First-principles data

Calculations on a (110) surface slab of MnFePdSi (about 8 Å thick, with chromium in place of the outermost iron) with DFT (PBEsol) yield a density of states within about 0.2 eV of the Fermi energy of 0.536 states/eV per atom, a spin polarization near the Fermi level of 20.85 % and a maximum local spin moment of 3.733 Bohr magnetons.

Calculations on a neutral O vacancy (V_O) in Si₂COS [Cc, No. 9] (30-atom simulation cell, with respect to the elemental phases) with DFT (PBE) (remark: doubtful: it includes the strain energy of another functional's geometry) yield a defect formation enthalpy ΔH_f of 4.80 eV.

Calculations on the (100) surface of Na5Cl3Br2 [C2/m] (13.6 Å film) with DFT (PBEsol) yield an E_vac − E_VBM of 6.43 eV.

Calculations on the (11-20) facet of InAlP₂ [P3m1, No. 156] (8.0 Å thick) with hybrid DFT (HSE06) yield a conduction band minimum below the vacuum level of 3.56 eV.

With DFT (PBE), we obtain for Si₂CGe [Pmn2₁, No. 31] a mean atomic volume of 15.2 A^3/atom.

With DFT (PBE), we obtain for neutral interstitial Sb (Sbᵢ) in CdZrSb₂ [P3m1, No. 156] (supercell size: 36 atoms) a max. displacement of host atoms of 0.373 Å.

In experiments on GaAs (cubic, F-43m), the electron affinity is 4.07 eV. With HSE06@PBE, we obtain for the (10-10) facet of wurtzite gallium(III) arsenide [P6₃mc, No. 186] (7.0 Å thick) a conduction band minimum below the vacuum level of 3.70 eV.

With DFT (PBEsol), we obtain for a (110) surface slab of AuPt (about 8 Å thick, with titanium in place of the outermost gold) an average nearest-neighbor distance ⟨d_NN⟩ of 2.700 Å, a thickness d from the bottommost to the topmost atom of 5.805 Å and a minimum distance d_min from a substitution site to any atom in the rest of the slab of 2.696 Å.

Calculations on Mg₃AsSb [Pmm2, No. 25] with PET-MAD-S 1.6 (machine-learned potential) yield a K_0 of 42 GPa.

Calculations on a sheet of SnPb3O4 [I4mm] (2 layers) with PBE0@PBE yield a calculated minimum direct band gap of 3.039 eV.

Calculations on the (101) facet of Ba₂Mg [I4/mcm, No. 140] (14.0 Å thick) with DFT (PBEsol) yield a density of states within about 0.2 eV of the Fermi energy of 1.601 states/eV per atom.

Calculations on fluorite-type PtGa₂ with DFT (PBEsol) (remark: doubtful) yield a density of states within about 0.4 eV of the Fermi energy of 0.355 states/eV per atom.

Calculations on a two-dimensional (2D) nanosheet of SnSi₃H (Cl substituted for the outermost H atoms) with HSE03 yield an E_vac − E_VBM of 6.15 eV.

With DFT (r2SCAN), we obtain for the (11-20) facet of Ge₃Si [R3m, No. 160] (H-capped slab of thickness 7.9 Å) an E_vac − E_VBM of 4.62 eV.

Measurements on bulk Sn (α (gray tin)) find a band gap of 0.0 eV. Calculations on the (111) facet of face-centered cubic elemental tin (5.6 Å thick) with WC yield a calculated electronic band gap of 0.00 eV.

Calculations on the (0001) surface of LiZn3 [P63/mmc] (6.4 Å film) with DFT (r2SCAN) yield a surface energy per unit area of 0.94 J m-2.